- BaSrO2 (barium strontium oxide) (space group No. 123): r2SCAN volume 19.4 A^3/atom
- Cu2HgSnSe3S (space group Cm): r²SCANh volume 23.7 A^3/atom